Task: estimate the DFT-r2SCAN result for NaTlZnS2 [C2/m, monoclinic] (at the lattice parameters of NaTlCdS2).
Answer: average nearest-neighbor distance 2.597 Å and average distance from the Zn site to its 4 nearest neighbors 2.442 Å

Q: What does DFT-r2SCAN give for BaMg6Al2 [P4/mmm, tetragonal] (remark: doubtful)?
A: The mean density of states in a window of roughly ±0.2 eV centred on EF is 0.430 states/eV per atom.

Task: estimate the rVV10 result for Cd3Zn3Te5Se [Cm, monoclinic] (remark: without LO-TO splitting).
Answer: highest phonon wavenumber at q = 0 (without LO–TO splitting) 182 cm⁻¹

Task: estimate the DFT-HSE06 result for CaYC4 [Cmmm, orthorhombic] (ε = +3% along [001], all other strain components zero).
Answer: lowest zone-centre optic mode frequency (negative when imaginary) 97.56 cm⁻¹

Task: estimate the rVV10 result for KSnClI2 [P21/m, monoclinic].
Answer: V/N 35.7 Å³ per atom

Task: estimate the r²SCAN+D3(BJ) result for Sc2Br4ICl [Cm, monoclinic].
Answer: formation enthalpy -2.15 eV per atom

Task: estimate the PET-OMAD-S (machine-learned potential) result for Y2Ru4Ge2AsP [Amm2, orthorhombic].
Answer: K0 145 GPa

Q: What does DFT-PBEsol give for GaScAl2N4 [Cm]?
A: The formation enthalpy is -1.17 eV per atom.

Q: What does evGW0@PBEsol give for TlInSeBr6 [I-4]?
A: The calculated VBM–CBM gap is 2.97 eV.

Q: What does DFT-r2SCAN give for HfTi3C2As2 [P3m1]?
A: The mean density of states in a window of roughly ±0.2 eV centred on EF is 0.632 states/eV per atom.

Q: What does DFT-PBEsol give for Si3C2Ge [I-4m2] (-1.5% biaxial strain in the (100) plane)?
A: The mean density of states in a window of roughly ±0.2 eV centred on EF is 0.186 states/eV per atom, the direction-averaged Drude plasma frequency is 4.476 eV, the ρ × λ (directional average) is 19.46 10⁻¹⁶ Ω m², the strain energy is 5.410 meV/atom and the half-trace of the in-plane stress tensor (compression negative) is -4.253 GPa.

Q: What does SevenNet-l3i5 (machine-learned potential) give for KLiTa2O6 [Fm-3m, cubic]?
A: The K0 is 191 GPa.